harmonic transition-state theory on r2SCAN+rVV10//rev-vdW-DF2 gives the reaction O3* → O2* + O* on Rh(111) precovered with 1.3 (Cp) per nm² (1.57 nm² cell) (remark: the same calculation in rev-vdW-DF2 missed its lab check on clean surfaces' barriers; no saddle, as the path falls straight to the products; the slab's lower magnetic state isn't used; may be too fast, as any rise to the separated fragments isn't counted; a reactant or product has no intact minimum) a log10 of the backward rate constant in s⁻¹ (300 °C, per site at unit coverages) of -7.8.

HSE06 on r2SCAN geometries gives SiGe (F-43m) with Zn on 3.12% of the Ge sites (7.3×10²⁰ cm⁻³) (ordered alloy, periodic array of neutral dopants, at the undoped r2SCAN lattice, no spin-orbit coupling) (remark: this method missed its lab check; the band is ill-defined at some k-points) an optical effective mass of the holes of 0.356 m_e and a unscreened plasma energy of 2.38 eV.

ωB97M-V//r2SCAN+rVV10 predicts that the reaction AlH2* + F* + SiH4(g) → AlH3* + SiH3F(g) at a top Al atom (originally bonded to 6 F) on α-AlF3(01-12) at its sixfold site (1.92 nm² cell) (remark: not checked against measurements) has a reaction energy of the ligand's uptake of 1.13 eV.

r2SCAN meta-GGA predicts that an interstitial N2 molecule in amorphous In-Zn oxide (In:Zn = 2:1) (remark: a learned potential made the glass; not checked against measurements; a lower hop is often missed; one hop doesn't show how mobile it is) has a standard deviation over sites beside voids of the lowest single-hop barrier (charge 0, N2 moves to another place) of 0.49 eV.

PBE0-D3(BJ)/SMD//B3LYP-D4 predicts that the aqueous cleavage of the Mo-O bond of MoO2(OH)-OMoO2OH (a cluster model of MoO3) by OH⁻ (6 further explicit waters, etchant at 1 mol/L, hydrolysis) (remark: this method missed its lab check; the metal has fewer neighbors than in many solids, so may react far more easily than its film; the metal may hold too few waters; ωB97M-V's barriers on metals are below measured ones; forms with a further bridge, which can be much lower, were left out) has a Gibbs energy barrier at 25 °C (largest rise from the reactants or any minimum reached first) of 21.9 kJ/mol and a log10 of the Eyring rate per bond in s⁻¹ (25 °C, 1 mol/L of etchant) of 9.0.

HSE06 hybrid DFT gives N-on-O substitutional defect near the amorphous Al2O3/amorphous InGaZnO4 heterointerface (in the amorphous InGaZnO4, 6.6 Å away from interface 2) (remark: one site in one model; one charge is only metastable; the glass itself may hold the carrier; includes a wider rearrangement of the stack; an unsure charge correction; this method missed its lab check) a transition level above valence band of amorphous InGaZnO4 (+4/+3) of 2.74 eV.

r2SCAN meta-GGA gives ordered N-for-Si substitution (1 per 16 Si sites) in Si (No. 227) (charge-neutral Si15N cell with R3m symmetry, under [111] uniaxial tensile stress, remaining stresses zero) (remark: run without spin, though a magnetic state lies lower at the highest stress; the cell distorts with no load, and only one orientation of that was followed) a transverse strain (along [1-10], at 15% tensile strain) of -1.4 %, a transverse strain (along [1-10], at 17.5% tensile strain) of -1.6 % and a transverse strain (along [1-10], at 20% tensile strain) of -1.8 %.

r2SCAN meta-GGA gives an O atom (bonded to 2 In and 2 Zn; 2.92 Å from the defect) at an O vacancy with one H 2.6 Å away (charge -1; as H on metal; the missing O was bonded to 1 In, 1 Ga and 2 Zn; the metals nearest to the vacant site are Ga at 1.6 Å, In at 1.7 Å, Zn at 2.2 Å, Zn at 2.3 Å and Zn at 3.6 Å) in amorphous indium gallium zinc oxide with an atomic ratio of In:Ga:Zn = 2:1:1 (remark: such values missed their lab check; a learned potential made the glass; metals trap two of the electrons, and in HSE06 such forms are almost never as stable as charge +1) a quadrupole coupling C_Q of ¹⁷O of 2.41 MHz and a field-gradient asymmetry η of 0.13.

optB88-vdW on rev-vdW-DF2 geometries predicts that an ordered monolayer of the carboxylic acid C13H23F3O2 (R-COOH → RCOO* + ½ H2, R = 12,12,12-trifluorododecyl) on (111) face of bare aluminum (packing density 4.84 molecules/nm², 1 per supercell) (remark: this kind of calculation missed its lab check; such changes were mostly too negative; noisy by about 0.05 eV; a thicker slab binds a little more weakly) has a change in work function on coating of -0.03 eV.

LAK on r2SCAN geometries predicts that an O atom (bonded to 2 In and 1 Ga; 2.70 Å from the defect) at an O vacancy (charge 0; the missing O was bonded to 3 In; nearest metals In at 1.7 Å, In at 2.0 Å, In at 2.2 Å, In at 3.2 Å and In at 3.3 Å) in amorphous indium-gallium oxide (2:1 In:Ga) (remark: such values missed their lab check; a learned potential made the glass) has a quadrupole coupling C_Q of ¹⁷O of 5.14 MHz.

HSE06 on r2SCAN geometries predicts that a Ga atom (bonded to 4 O; 2.85 Å from the defect) at interstitial H (charge +1; as a hydroxyl; nearest metals In at 2.4 Å, In at 2.6 Å, In at 2.7 Å, Ga at 2.8 Å and Ga at 2.8 Å) in amorphous In-Ga-Zn oxide (In:Ga:Zn = 4:1:1) (remark: such values missed their lab check; a learned potential made the glass; includes a lasting rearrangement of the glass) has a quadrupole coupling C_Q of ⁷¹Ga of 17.6 MHz.

DD-r2SCAN predicts that C on O's site next to interstitial Cu in alpha-quartz SiO2 (P3221) (in its lowest form at each charge) (remark: the spin is unsure; not checked against measurements) has a transition level above valence band (+1/0) of 5.04 eV, a pressure coefficient of the transition level's height above the valence band (+1/0) of 56 meV/GPa and a pressure coefficient of the transition level's depth below the conduction band (+1/0) of 73 meV/GPa.

r2SCAN+rVV10//rev-vdW-DF2 predicts that the reaction Ir(EtCp)(chd)* → Ir(cyclo[CH2CHCHCHCHCH])(EtCp)* + H* on Ir(211) precovered with 7.7 CO per nm² (1.82 nm² cell, chd: 1,3-cyclohexadiene) (remark: the same calculation in rev-vdW-DF2 missed its lab check on clean surfaces' barriers) has an energy of the transition state relative to the gas-phase reactant of -2.74 eV.

ωB97X-D3(BJ) predicts that the transition state of the gas-phase protolysis GeCl4 + H2O2 → GeCl3OOH + HCl (singlet path) has a Ge-Cl distance (breaking bond) of 2.63 Å, a Ge-Cl Mayer bond order (breaking bond) of 0.48, a H-O distance (breaking bond) of 1.17 Å, a H-O Mayer bond order (breaking bond) of 0.49, a Ge-O distance (forming bond) of 1.92 Å and a Ge-O Mayer bond order (forming bond) of 0.73.

HSE06-D3(BJ)//r2SCAN+rVV10 with a CCSD(T) cluster correction predicts that the reaction N-H* + N-Ga(NH2)2* → (N)2Ga(NH2)* + NH3 (condensation; following N-H* + GaMe3 → N-GaMe2* + CH4 and then N-GaMe2* + NH3 → N-GaMe(NH2)* + CH4 and then N-GaMe(NH2)* + NH3 → N-Ga(NH2)2* + CH4; the grafted Ga is bonded to one N and one NH2 of the surface) on β-Si3N4(0001) with 6.0 NH2 and 6.0 NH per nm² (1.50 nm² cell) (remark: not checked against measurements; a higher saddle may lie on the way; the saddle covers only part of the step) has an activation barrier of 0.81 eV and a reverse barrier (from the adsorbed products) of 0.66 eV.

optB88-vdW//rev-vdW-DF2 predicts that the reaction Ni(CH2CHCH2)(Cp)* → Ni(Cp)* + CH2CHCH2* on Ni-terminated δ-Ni2Si(100) (axes b < a < c) precovered with 22.9 Ni per nm² (surface cell area 1.05 nm²) (remark: the same calculation in rev-vdW-DF2 missed its lab check on clean surfaces' barriers; the barrier may be too high, as the path starts above the reactants' lowest state; the program warned about an electronic state; no saddle was found on the path; the clean surface's value is doubtful) has an energy of the proposed path's top less that on the clean surface, both relative to the gas of -0.64 eV.